Computed values

1. V_In–3H complex near the interface of a-HfO<sub>2</sub> on a-In<sub>2</sub>O<sub>3</sub>, 3.0 Å into the amorphous In2O3 from interface 1: HISS (remark: one site in one model; includes a wider rearrangement of the stack; not checked against measurements) energy released on binding 3 free H atoms at constant charge +3 13.44 eV, energy released on binding 3 free H atoms at constant charge +1 12.33 eV, energy released on binding 3 free H atoms at constant charge 0 13.23 eV, total energy gain from adding 3 free H atoms, with the Fermi level at the bottom of the conduction band of amorphous In<sub>2</sub>O<sub>3</sub> 11.51 eV
2. Si vacancy with added 3 H near the interface of SiO2 on the polar faces of 4H-SiC, 0.7 Å into the 4H-SiC from interface 1, the Si face, (0001), of 4H-SiC against SiO2: HSE (remark: one site in one model; the defect moves or rebonds away from this site; includes a wider rearrangement of the stack; not checked against measurements) energy released on binding 3 free H atoms at constant charge +1 9.15 eV, energy released on binding 3 free H atoms at constant charge 0 11.41 eV, binding energy (positive if bound) relative to 3 free H atoms (Fermi level at the VBM of 4H-SiC) 8.02 eV, binding energy (positive if bound) relative to 3 free H atoms (Fermi level at mid-gap of 4H-SiC) 10.76 eV
3. complex of a Ga vacancy and 3 added H near the a-Al<sub>2</sub>O<sub>3</sub>/a-InGaZnO<sub>4</sub> interface, 2.2 Å into the amorphous InGaZnO4 from interface 1: HSE (remark: one site in one model; an unsure charge correction; the passivant doesn't stay bonded at the defect; the defect moves or rebonds away from this site; its depth differs with its charge; not checked against measurements) total energy gain from adding 3 free H atoms, with the Fermi level at the bottom of the conduction band of amorphous InGaZnO<sub>4</sub> 10.74 eV